Computed values

ZnGeN2 (010) on top of AlGa3N4 (010) [wurtzite (11-20)]
functional: r2SCAN+rVV10
ideal work of separation: 4.29 J m-2
shortest interatomic distance across the interface: 1.89 Å
interface dipole potential: 0.283 eV